First-principles data

Crystal & Space group & Case & Method & Remark & Result \\
\hline
Co7Ge2Si16 & R-3m & (0001) surface, slab: large & RPBE & - & energy of hydrogen adsorption with the revised Perdew–Burke–Ernzerhof (RPBE) functional -0.30 eV; energy of sulfur adsorption with the revised Perdew–Burke–Ernzerhof (RPBE) functional -0.31 eV; RPBE adsorption energy of H relative to that of S 0.01 eV \\
(001)-oriented Ti$_{3}$WSi$_{4}$As$_{4}$ surface & P4mm, No. 99 & slab: large & RPBE & - & energy of hydrogen adsorption with the revised Perdew–Burke–Ernzerhof (RPBE) functional -0.19 eV; ΔE_OH* (RPBE) 0.25 eV; ΔE(*H) − ΔE(*OH) (GGA-RPBE) -0.44 eV \\
KNi$_{9}$Ge$_{4}$ & I4/mcm, No. 140 & - & RPBE & - & energy of hydrogen adsorption with the revised Perdew–Burke–Ernzerhof (RPBE) functional -0.76 eV \\
(111)-oriented NiIn$_{3}$ surface & P4$_{2}$/mnm, No. 136 & - & RPBE & relaxed again to a volume 8% larger than its try's & energy of hydrogen adsorption with the revised Perdew–Burke–Ernzerhof (RPBE) functional 0.11 eV \\
Ni$_{4}$Sn$_{3}$Sb & Pmm2, No. 25 & - & RPBE & - & energy of hydrogen adsorption with the revised Perdew–Burke–Ernzerhof (RPBE) functional -0.42 eV \\
(100)-oriented Mn$_{11}$Ge$_{8}$ surface & Pnma, No. 62 & - & RPBE & - & energy of hydrogen adsorption with the revised Perdew–Burke–Ernzerhof (RPBE) functional -0.65 eV; energy of nitrogen adsorption with the revised Perdew–Burke–Ernzerhof (RPBE) functional -0.72 eV; RPBE adsorption energy of H relative to that of N 0.06 eV \\
SrTh3CN3 & R3m & (01-18) surface & RPBE & - & energy of hydrogen adsorption with the revised Perdew–Burke–Ernzerhof (RPBE) functional -0.53 eV \\
Ni$_{8}$Ge$_{7}$Si & Pm, No. 6 & slab: large & RPBE & - & energy of hydrogen adsorption with the revised Perdew–Burke–Ernzerhof (RPBE) functional -0.08 eV; energy of sulfur adsorption with the revised Perdew–Burke–Ernzerhof (RPBE) functional -0.77 eV; RPBE adsorption energy of H relative to that of S 0.69 eV \\
Ba4P2S & Cc & (010) surface & RPBE & relaxed again to a volume 8% larger than its try's & energy of hydrogen adsorption with the revised Perdew–Burke–Ernzerhof (RPBE) functional 0.47 eV \\
(001)-oriented NbGeSb surface & P4/nmm, No. 129 & - & RPBE & - & energy of hydrogen adsorption with the revised Perdew–Burke–Ernzerhof (RPBE) functional 0.31 eV; ΔE_CH$_{3}$* (RPBE) 0.82 eV; ΔE(*H) − ΔE(*CH$_{3}$) (GGA-RPBE) -0.50 eV \\
(111)-oriented RuPtZn$_{6}$ surface & Fm-3m, No. 225 & - & RPBE & - & energy of hydrogen adsorption with the revised Perdew–Burke–Ernzerhof (RPBE) functional -0.45 eV; energy of sulfur adsorption with the revised Perdew–Burke–Ernzerhof (RPBE) functional -0.87 eV; RPBE adsorption energy of H relative to that of S 0.42 eV \\
Ni2Cu & Pmmn & (001) surface & RPBE & - & energy of hydrogen adsorption with the revised Perdew–Burke–Ernzerhof (RPBE) functional -0.20 eV; ΔE_OH* (RPBE) 0.12 eV; ΔE(*H) − ΔE(*OH) (GGA-RPBE) -0.31 eV \\
(100)-oriented ullmannite-type IrSbSe surface & - & - & RPBE & - & energy of hydrogen adsorption with the revised Perdew–Burke–Ernzerhof (RPBE) functional -0.46 eV \\
(10-1)-oriented LiMgMnIn$_{13}$GaAs$_{16}$ surface & P1, No. 1 & - & RPBE & relaxed again to a volume 8% larger than its try's & energy of hydrogen adsorption with the revised Perdew–Burke–Ernzerhof (RPBE) functional -0.36 eV \\
La3Cu4Si4 & Immm & (001) surface & RPBE & - & energy of hydrogen adsorption with the revised Perdew–Burke–Ernzerhof (RPBE) functional -0.53 eV \\
(10-110)-oriented MgMn$_{4}$N$_{5}$ surface & R-3m, No. 166 & - & RPBE & - & energy of hydrogen adsorption with the revised Perdew–Burke–Ernzerhof (RPBE) functional -0.61 eV \\
Pd6Ge2Te & P-62c & (10-12) surface & RPBE & - & energy of hydrogen adsorption with the revised Perdew–Burke–Ernzerhof (RPBE) functional -0.12 eV \\
(0001)-oriented Mg$_{6}$Ni$_{3}$Zn$_{2}$InSb$_{3}$Te$_{6}$ surface & P3m1, No. 156 & - & RPBE & - & energy of hydrogen adsorption with the revised Perdew–Burke–Ernzerhof (RPBE) functional 0.12 eV \\
SmNi2Si2 & I4/mmm & (103) surface & RPBE & - & energy of hydrogen adsorption with the revised Perdew–Burke–Ernzerhof (RPBE) functional -0.31 eV; energy of nitrogen adsorption with the revised Perdew–Burke–Ernzerhof (RPBE) functional -0.63 eV; RPBE adsorption energy of H relative to that of N 0.32 eV \\
(001)-oriented V$_{3}$Ni$_{9}$Cu$_{3}$Ga surface & P2$_{1}$/m, No. 11 & slab: large & RPBE & - & energy of hydrogen adsorption with the revised Perdew–Burke–Ernzerhof (RPBE) functional -0.09 eV; energy of sulfur adsorption with the revised Perdew–Burke–Ernzerhof (RPBE) functional -0.66 eV; RPBE adsorption energy of H relative to that of S 0.57 eV \\
(0001)-oriented TaNbInC surface & P6$_{3}$/mmc, No. 194 & slab: large & RPBE & - & energy of hydrogen adsorption with the revised Perdew–Burke–Ernzerhof (RPBE) functional 0.12 eV; energy of oxygen adsorption with the revised Perdew–Burke–Ernzerhof (RPBE) functional 0.32 eV; RPBE adsorption energy of H relative to that of O -0.20 eV \\
(112)-oriented Pt$_{6}$InAl surface & P4/mmm, No. 123 & - & RPBE & - & energy of hydrogen adsorption with the revised Perdew–Burke–Ernzerhof (RPBE) functional -0.48 eV \\
(001)-oriented Cu$_{11}$As surface & P4/mmm, No. 123 & - & RPBE & - & energy of hydrogen adsorption with the revised Perdew–Burke–Ernzerhof (RPBE) functional 0.05 eV; ΔE_CH$_{3}$* (RPBE) 1.21 eV; ΔE(*H) − ΔE(*CH$_{3}$) (GGA-RPBE) -1.16 eV \\
Pd2GeIrTe2 & Pnma & (001) surface, slab: large & RPBE & - & energy of hydrogen adsorption with the revised Perdew–Burke–Ernzerhof (RPBE) functional -0.08 eV; energy of sulfur adsorption with the revised Perdew–Burke–Ernzerhof (RPBE) functional 0.11 eV; RPBE adsorption energy of H relative to that of S -0.19 eV \\
V8Si9As7 & P4mm & (001) surface, slab: large & RPBE & - & energy of hydrogen adsorption with the revised Perdew–Burke–Ernzerhof (RPBE) functional -0.11 eV; energy of sulfur adsorption with the revised Perdew–Burke–Ernzerhof (RPBE) functional -0.52 eV; RPBE adsorption energy of H relative to that of S 0.42 eV \\
Ge5SbTe7 & Cm & (001) surface & RPBE & relaxed again to a c axis 14% longer than its try's & energy of hydrogen adsorption with the revised Perdew–Burke–Ernzerhof (RPBE) functional 0.27 eV; ΔE_OH* (RPBE) 0.41 eV; ΔE(*H) − ΔE(*OH) (GGA-RPBE) -0.14 eV \\
BiCoS & P2$_{1}$3, No. 198 & - & RPBE & - & energy of hydrogen adsorption with the revised Perdew–Burke–Ernzerhof (RPBE) functional 0.17 eV \\
(110)-oriented Nb$_{5}$Se$_{4}$ surface & I4/m, No. 87 & slab: large & RPBE & - & energy of hydrogen adsorption with the revised Perdew–Burke–Ernzerhof (RPBE) functional 0.26 eV; ΔE_OH* (RPBE) -0.55 eV; ΔE(*H) − ΔE(*OH) (GGA-RPBE) 0.81 eV \\
(11-22)-oriented Ni$_{2}$InSb surface & P-6m2, No. 187 & - & RPBE & - & energy of hydrogen adsorption with the revised Perdew–Burke–Ernzerhof (RPBE) functional -0.15 eV \\
HoCo2Ga & Pmma & (001) surface & RPBE & - & energy of hydrogen adsorption with the revised Perdew–Burke–Ernzerhof (RPBE) functional -0.23 eV; energy of nitrogen adsorption with the revised Perdew–Burke–Ernzerhof (RPBE) functional -0.35 eV; RPBE adsorption energy of H relative to that of N 0.12 eV \\
(110)-oriented NbMo$_{2}$O$_{6}$ surface & P4$_{2}$/mnm, No. 136 & slab: large & RPBE & - & energy of hydrogen adsorption with the revised Perdew–Burke–Ernzerhof (RPBE) functional -0.55 eV \\
(011)-oriented IrN$_{3}$F$_{3}$ surface & P2$_{1}$2$_{1}$2$_{1}$, No. 19 & - & RPBE & relaxed again to a b axis 10% longer than its try's & energy of hydrogen adsorption with the revised Perdew–Burke–Ernzerhof (RPBE) functional -0.74 eV \\